First-principles data

CsLi2F3 (Cmcm, #63)
functional: HSE06
theoretical least direct gap: 8.80 eV
theoretical band gap with spin-orbit coupling: 8.79 eV

KTl2Cu2Br7 (I4/mmm, #139)
functional: r2SCAN+rVV10
volume: 28 Å³ per atom

ZrPt2Cu2 (C2/m, #12)
functional: r2SCAN
shear modulus: 47.8 GPa
Young's modulus: 132 GPa
Poisson ratio: 0.38
density: 13.5 g/cm³
hydrostatic bulk modulus: 186 GPa
universal anisotropy index: 5.5

TiCoRhGa (F-43m, #216)
functional: r2SCAN
volume: 13 Å³ per atom

CaPt5Sb2 (Immm, #71)
functional: r2SCAN
theoretical band gap with spin-orbit coupling: 0.00 eV

Na5Y4Si4O16F (I-4, #82)
functional: r2SCAN
hole mass (in the ab plane): 19 m_e
hole mass (along c): 5.0 m_e

SrRu2Si2 (I4/mmm, #139)
functional: r2SCAN
plasma frequency: 2.96 eV
rms Fermi velocity: 4.16 ×10⁵ m/s
resistivity times mean free path: 25.4 ×10⁻¹⁶ Ω m²
lowest plasma frequency: 2.64 eV
highest plasma frequency: 3.11 eV
resistivity times mean free path along best axis: 22.9 ×10⁻¹⁶ Ω m²

Ti5ZnBi3 (P63/mcm, #193)
functional: r2SCAN
colour CIELAB (L*): 74
colour CIELAB (a*): 1
colour CIELAB (b*): 6
colour CIELAB (C*): 6